DFT results

the first transition state in the aqueous oxidation of the Ga-P bond of GaCl2(H2O)-PH2 (a cluster model of GaP) by H2O2, 3 further explicit waters, etchant at 1 mol/L, multistep oxidation; at this point: H transfer | ωB97M-V/SMD//B3LYP-D4 | Ga-P Wiberg bond order (bond to the leaving group) 0.80 | intrinsic atomic orbital charge on the central Ga 0.85 e | intrinsic atomic orbital charge on the leaving P 0.07 e